Calculated properties

According to CAM-B3LYP+SOC, Al4PAsSb2 (space group R3m) has a softest optical mode frequency at q = 0 (negative if unstable) of 54.56 cm⁻¹.
According to MACE-MPA-0 (machine-learned potential), SrNi2Si2 (space group I4/mmm) (-3.6% (001) biaxial strain) has a strain energy of 18.51 meV atom⁻¹ and an average in-plane normal stress (+ tensile, − compressive) of -4.682 GPa.
According to HSE, Fe3N (space group P6322) (remark: doubtful; without LO-TO splitting) has a highest phonon wavenumber at q = 0 (without LO–TO splitting) of 553 cm⁻¹.
According to r²SCAN, CdLiVO4 (space group Cmcm) (at 5 GPa) has a softest optical mode frequency at q = 0 (negative if unstable) of 93.97 cm⁻¹, a ⟨ε∞⟩ of 3.893 and a direction-averaged n(0) of 1.973.
At the rev-vdW-DF2 level, ZrRh2Cu (space group P4/mmm) shows a softest optical mode frequency at q = 0 (negative if unstable) of 137.8 cm⁻¹.
At the rev-vdW-DF2 level, ScPt2Ga (space group I4/mmm) shows an average volume per atom of 15.9 Å^3/atom.
According to r2SCAN+SOC, AgCd2Ga (space group R3m) has an average volume per atom of 19.4 Å^3/atom.
According to TM, MgAlIn2 (space group I-4m2) (+3% biaxial strain in the (001) plane) has a near-Fermi-level density of states (DOS, window half-width ≈ 0.2 eV) of 0.402 states/eV per atom, a mean magnitude of the group velocity on the Fermi surface of 12.35 10⁵ m/s and an average in-plane normal stress (+ tensile, − compressive) of 1.167 GPa.
At the r²SCAN level, ScInAl2N4 (space group R-3m) (at 2.5 GPa) shows a computed electronic band gap of 1.93 eV.
At the GGA-PBEsol level, Li2BaSrSb2 (space group P-3m1) shows an elastic constant C13 of 22.22 GPa, an elastic constant C33 of 43.25 GPa, an elastic constant C44 of 30.00 GPa, a Voigt-Reuss-Hill Poisson ratio ν_VRH of 0.193, a polycrystalline longitudinal elastic wave velocity vl of 3.869 km/s and a transverse elastic wave velocity in the polycrystal of 2.385 km/s.
At the GGA-PBEsol level, Ge3Si5 (space group P-4m2) (+3.6% biaxial strain in the (110) plane, other dimensions held) shows a strain energy of 30.80 meV atom⁻¹ and an average in-plane normal stress (+ tensile, − compressive) of 6.064 GPa.
At the r²SCAN level, AlB2-type MgB2 (space group P6/mmm) (strained +3% in shear between [1-100] and [11-20]) (remark: without LO-TO splitting) shows a highest phonon wavenumber at q = 0 (without LO–TO splitting) of 708 cm⁻¹.
According to LDA, 2H-TaS2 has a near-Fermi-level density of states (DOS, window half-width ≈ 0.2 eV) of 0.773 states/eV per atom.
According to vdW-DF3-opt2, LiPbSb (space group F-43m) has an average volume per atom of 31.3 Å^3/atom.
At the OFR2 level, ScAuAg (space group I4mm) (under uniaxial strain of +2% in the [110] direction) shows an average volume per atom of 18.2 Å^3/atom.
According to PET-OMAD-S+D3(BJ) (machine-learned potential), CsRbIn2I6 (space group Cm) has a bulk modulus of 9 GPa.
At the HSE level, Na2SiN2 (space group C2/m) (in the Na2CN2 lattice) shows a computed minimum vertical band gap of 2.601 eV.
At the GGA-PBEsol level, PbSnSSe (space group R3m) shows a softest optical mode frequency at q = 0 (negative if unstable) of 42.00 cm⁻¹.
At the r²SCAN level, ordered Rb0.5K2.5P (space group P3m1) (+1.5% (0001) biaxial strain) (remark: without LO-TO splitting) shows a highest phonon wavenumber at q = 0 (without LO–TO splitting) of 176 cm⁻¹.
According to PET-MAD-S 1.6 (machine-learned potential), Sr2MgSb2 (space group Cmc21) (under uniaxial strain of -2.4% in the [001] direction, other dimensions fixed) has a strain energy of 2.203 meV atom⁻¹ and a uniaxial stress σ (positive in tension) of -0.859 GPa.
At the r²SCAN level, CdHgZn2Te4 (space group Amm2) shows a computed electronic band gap of 0.75 eV.
At the GFN1-xTB (tight binding) level, InGa2P3 (space group P3m1) (-1.6% biaxial strain in the (0001) plane) shows a strain energy of 5.512 meV atom⁻¹ and an average in-plane normal stress (+ tensile, − compressive) of -2.422 GPa.
At the GGA-PBEsol level, Sc2ZrZnC (space group P4/mmm) shows a near-Fermi-level density of states (DOS, window half-width ≈ 0.4 eV) of 0.829 states/eV per atom and a highest phonon frequency at q = 0 for the cell used in the calculation of 561.1 cm⁻¹.
At the HSE level, Ru2Ni (space group C2/c) shows a computed electronic band gap of 0.00 eV.